DFT results

r²SCAN+rVV10 with HSE06 band edges run on cubic CaS(100)/tetragonal La2O2Te(101) heterojunction, fit 2 finished: valence-band edge of CaS above that of La2O2Te = -1.11 eV, conduction-band edge of CaS above that of La2O2Te = -0.336 eV
r²SCAN+rVV10 with HSE06 band edges run on orthorhombic AgCuS(010)/tetragonal CuInSe2(110) heterojunction finished: valence-band edge of AgCuS above that of CuInSe2 = 0.103 eV, conduction-band edge of AgCuS above that of CuInSe2 = 0.490 eV
r²SCAN+rVV10 with HSE06 band edges run on F-43m BeS(110) on R-3c Al2O3(11-23), fit 2 finished: valence-band edge of BeS above that of Al2O3 = 1.49 eV, conduction-band edge of BeS above that of Al2O3 = -2.63 eV
r²SCAN+rVV10 with HSE06 band edges run on cubic GaAs(110)/M'-type GdTaO4(001) heterojunction (remark: 4f levels left out) finished: valence-band edge of GaAs above that of GdTaO4 = 3.87 eV, conduction-band edge of GaAs above that of GdTaO4 = -0.427 eV
r²SCAN+rVV10 with HSE06 band edges run on F-43m ZnS(110) on Pmc21 AlInN2(100) [wurtzite (11-20)] finished: valence-band edge of ZnS above that of AlInN2 = 0.101 eV, conduction-band edge of ZnS above that of AlInN2 = 0.990 eV
r²SCAN+rVV10 with HSE06 band edges run on cubic AlAs(110)/cubic BeSe(100) heterojunction finished: valence-band edge of AlAs above that of BeSe = 0.821 eV, conduction-band edge of AlAs above that of BeSe = -0.535 eV
r²SCAN+rVV10 with HSE06 band edges run on I4/mmm Bi2O2Se(101) on P63mc ZnS(10-10) [4H polytype] finished: valence-band edge of Bi2O2Se above that of ZnS = 0.315 eV, conduction-band edge of Bi2O2Se above that of ZnS = -2.18 eV
r²SCAN+rVV10 with HSE06 band edges run on cubic NaCl(100)/cubic PtP2(100) heterojunction finished: valence-band edge of NaCl above that of PtP2 = -2.26 eV, conduction-band edge of NaCl above that of PtP2 = 2.67 eV
r²SCAN+rVV10 with HSE06 band edges run on R-3m KDyS2(10-11) on I-42d CuGaS2(110) (remark: 4f levels left out) finished: valence-band edge of KDyS2 above that of CuGaS2 = -0.422 eV, conduction-band edge of KDyS2 above that of CuGaS2 = 0.556 eV
r²SCAN+rVV10 with HSE06 band edges run on Fd-3m Mg2GeO4(111) on P63/mmc WSe2(0001) finished: valence-band edge of Mg2GeO4 above that of WSe2 = -4.52 eV, conduction-band edge of Mg2GeO4 above that of WSe2 = -0.691 eV
r²SCAN+rVV10 with HSE06 band edges run on tetragonal PtS(112)/rhombohedral Al2O3(0001) heterojunction, fit 2 finished: valence-band edge of PtS above that of Al2O3 = 1.62 eV, conduction-band edge of PtS above that of Al2O3 = -5.01 eV
r²SCAN+rVV10 with HSE06 band edges run on cubic PbSe(100)/cubic Si(100) heterojunction finished: valence-band edge of PbSe above that of Si = 0.239 eV, conduction-band edge of PbSe above that of Si = -0.566 eV
r²SCAN+rVV10 with HSE06 band edges run on Pbam Ca2SnO4(101) on F-43m GaAs(110) finished: valence-band edge of Ca2SnO4 above that of GaAs = -2.74 eV, conduction-band edge of Ca2SnO4 above that of GaAs = 0.427 eV
r²SCAN+rVV10 with HSE06 band edges run on tetragonal PbTiO3(100)/cuprite Cu2O(110) heterojunction finished: valence-band edge of PbTiO3 above that of Cu2O = -1.27 eV, conduction-band edge of PbTiO3 above that of Cu2O = -0.369 eV
r²SCAN+rVV10 with HSE06 band edges run on P-3m1 Er2O2Se(0001) on Fdd2 PdF4(110) (remark: 4f levels left out) finished: valence-band edge of Er2O2Se above that of PdF4 = 1.69 eV, conduction-band edge of Er2O2Se above that of PdF4 = 1.71 eV
r²SCAN+rVV10 with HSE06 band edges run on tetragonal SnF4(001)/InSe(0001) [P-6m2] heterojunction finished: valence-band edge of SnF4 above that of InSe = -5.31 eV, conduction-band edge of SnF4 above that of InSe = -0.866 eV
r²SCAN+rVV10 with HSE06 band edges run on Fm-3m LuN(100) on Pm-3m Ca3SnO(100) finished: valence-band edge of LuN above that of Ca3SnO = -2.14 eV, conduction-band edge of LuN above that of Ca3SnO = -1.32 eV
r²SCAN+rVV10 with HSE06 band edges run on orthorhombic InGaN2(010) [wurtzite (10-10)]/TiO2(100) [P42/mnm] heterojunction finished: valence-band edge of InGaN2 above that of TiO2 = 1.39 eV, conduction-band edge of InGaN2 above that of TiO2 = -0.386 eV
r²SCAN+rVV10 with HSE06 band edges run on Pm-3m RbCaF3(100) on Pm-3m BaSnO3(100) finished: valence-band edge of RbCaF3 above that of BaSnO3 = -2.39 eV, conduction-band edge of RbCaF3 above that of BaSnO3 = 3.74 eV
r²SCAN+rVV10 with HSE06 band edges run on cubic GaP(100)/tetragonal SrTiN2(001) heterojunction finished: valence-band edge of GaP above that of SrTiN2 = 0.570 eV, conduction-band edge of GaP above that of SrTiN2 = 0.865 eV
r²SCAN+rVV10 with HSE06 band edges run on orthorhombic GeS(100)/orthorhombic Si2N2O(100) heterojunction, fit 2 finished: valence-band edge of GeS above that of Si2N2O = 2.88 eV, conduction-band edge of GeS above that of Si2N2O = -2.08 eV
r²SCAN+rVV10 with HSE06 band edges run on tetragonal Ca4Sb2O(001)/rhombohedral Ba2PCl(10-14) heterojunction finished: valence-band edge of Ca4Sb2O above that of Ba2PCl = 0.833 eV, conduction-band edge of Ca4Sb2O above that of Ba2PCl = 0.382 eV
r²SCAN+rVV10 with HSE06 band edges run on I4/mmm Ca4Bi2O(001) on Fd-3m Si(100), fit 2 finished: valence-band edge of Ca4Bi2O above that of Si = 0.192 eV, conduction-band edge of Ca4Bi2O above that of Si = -0.000483 eV
r²SCAN+rVV10 with HSE06 band edges run on cubic KCl(100)/cubic ZnTe(100) heterojunction finished: valence-band edge of KCl above that of ZnTe = -3.28 eV, conduction-band edge of KCl above that of ZnTe = 1.28 eV
r²SCAN+rVV10 with HSE06 band edges run on tetragonal CdZnTe2(100) [zincblende (110)]/tetragonal Zr3GeO8(101) heterojunction finished: valence-band edge of CdZnTe2 above that of Zr3GeO8 = 3.13 eV, conduction-band edge of CdZnTe2 above that of Zr3GeO8 = -1.05 eV
r²SCAN+rVV10 with HSE06 band edges run on cubic CsBr(100)/cubic BaSnO3(100) heterojunction, fit 3 finished: valence-band edge of CsBr above that of BaSnO3 = 1.18 eV, conduction-band edge of CsBr above that of BaSnO3 = 4.16 eV
r²SCAN+rVV10 with HSE06 band edges run on P-3m1 Ge2Sb2Te5(0001) on Pca21 ZrO2(100) finished: valence-band edge of Ge2Sb2Te5 above that of ZrO2 = 3.49 eV, conduction-band edge of Ge2Sb2Te5 above that of ZrO2 = -1.68 eV
r²SCAN+rVV10 with HSE06 band edges run on orthorhombic Ca2SnO4(010)/TiO2(110) [P42/mnm] heterojunction finished: valence-band edge of Ca2SnO4 above that of TiO2 = -0.502 eV, conduction-band edge of Ca2SnO4 above that of TiO2 = 0.598 eV
r²SCAN+rVV10 with HSE06 band edges run on orthorhombic PbO(100)/orthorhombic MgB7(011) heterojunction finished: valence-band edge of PbO above that of MgB7 = -1.07 eV, conduction-band edge of PbO above that of MgB7 = -0.321 eV
r²SCAN+rVV10 with HSE06 band edges run on cubic SiC2N4(111)/trigonal GaAsO4(0001) heterojunction finished: valence-band edge of SiC2N4 above that of GaAsO4 = 2.00 eV, conduction-band edge of SiC2N4 above that of GaAsO4 = 2.26 eV
r²SCAN+rVV10 with HSE06 band edges run on F-43m GaAs(100) on P21/c ZnAs2(100) finished: valence-band edge of GaAs above that of ZnAs2 = -0.273 eV, conduction-band edge of GaAs above that of ZnAs2 = 0.153 eV
r²SCAN+rVV10 with HSE06 band edges run on Pnma YCuS2(001) on P63/m Si3N4(0001) finished: valence-band edge of YCuS2 above that of Si3N4 = -0.814 eV, conduction-band edge of YCuS2 above that of Si3N4 = -3.95 eV